At the harmonic transition-state theory on rev-vdW-DF2 level, the reaction Ru(tmm)(CO)3* → Ru(CO)3* + tmm* on Ru(0001) precovered with 10.1 H per nm² (1.59 nm² cell, tmm: trimethylenemethane) (remark: this method missed its lab check on clean surfaces' barriers; the search may have missed a lower arrangement of the layer; DFT didn't follow the whole path; may be too fast, as any rise to the separated fragments isn't counted) shows a common logarithm of the reaction probability per surface collision from the gas phase at 300 °C, layer blocking not included of 0.0. At the harmonic transition-state theory on r2SCAN+rVV10//rev-vdW-DF2 level, MoO2Cl2* → MoO2Cl* + Cl* on Mo(110) already carrying 3.6 × 10¹⁴ C2H5/cm² (slab area 1.12 × 10⁻¹⁴ cm² per cell) (remark: the same calculation in rev-vdW-DF2 missed its lab check on clean surfaces' barriers; no saddle, and the path may rise further; may be too fast, as any rise to the separated fragments isn't counted) shows a common logarithm of the reaction probability per surface collision from the gas phase at 300 °C, layer blocking not included of 0.0. At the harmonic transition-state theory on rev-vdW-DF2 level, CH3CH2OH* → CH3CHOH* + H* on Rh(111) precovered with 6.0 Cl/nm² (slab area 1.01 × 10⁻¹⁴ cm² per cell) (remark: this method missed its lab check on clean surfaces' barriers; any barrier to entering the layer is left out) shows a common logarithm of the reaction probability per surface collision from the gas phase at 300 °C, layer blocking not included of -3.5. According to harmonic transition-state theory on optB88-vdW//rev-vdW-DF2, detachment of acac from SiH3 in SiH3OC(CH3)(CHC(CH3)(O))* on Ir(211), with both fragments remaining adsorbed (acac: acetylacetonate) (remark: the same calculation in rev-vdW-DF2 missed its lab check on barriers; the path may rise further; the barrier may be far too high, as the path may not begin at the reactant's lowest pose; it probably has a faster way to split; only an estimate, as no saddle converged; a reactant or product has no intact minimum; further bonds break past the saddle) has a log10 of the reactive sticking coefficient at 300 °C of 0.0. According to harmonic transition-state theory on RPBE//rev-vdW-DF2, the reaction HCl* → Cl* + H* on Si-terminated tetragonal MoSi2(112) precovered with 8.1 Cl per nm² (slab area 1.24 × 10⁻¹⁴ cm² per cell) (remark: the layer has a lower arrangement that the search missed; the surface itself rearranges; counts from the reactant's rearranged layer; the top may be too high, as its layer is in a higher form than the reactant's; may include a further rebuilding of the surface) has a common logarithm of the reaction probability per surface collision from the gas phase at 300 °C, layer blocking not included of -16.9. At the harmonic transition-state theory on optB88-vdW//rev-vdW-DF2 level, the reaction Al(CH3)2Cl* → Al(CH3)2* + Cl* on Al-terminated θ-CuAl2(001) precovered with 2.2 acac per nm² (1.83 nm² cell, acac: acetylacetonate) (remark: the same calculation in rev-vdW-DF2 missed its lab check on clean surfaces' barriers; the layer has a lower arrangement that the search missed; the saddle has no imaginary mode on a rigid slab; the surface itself rearranges; any barrier to entering the layer is left out; may be too fast, as any rise to the separated fragments isn't counted) shows a common logarithm of the reaction probability per surface collision from the gas phase at 300 °C, layer blocking not included of 0.0. According to harmonic transition-state theory on rev-vdW-DF2, Si2H6* → SiH3SiH2* + H* on Si-terminated C54-TiSi2(111) with 10.3 Cl/nm² preadsorbed (slab area 1.36 × 10⁻¹⁴ cm² per cell) (remark: this method missed its lab check on clean surfaces' barriers; the layer has a lower arrangement that the search missed; the barrier may be too high, as the path starts above the reactants' lowest state; the surface itself rearranges; counts from the reactant's rearranged layer; the top may be too high, as its layer is in a higher form than the reactant's; may include a further rebuilding of the surface) has a common logarithm of the reaction probability per surface collision from the gas phase at 300 °C, layer blocking not included of -14.1.